Simulation summary

According to PBEsol, Pd3PtTe4 (P-3m1, #164) has a V/N of 21 Å^3/atom.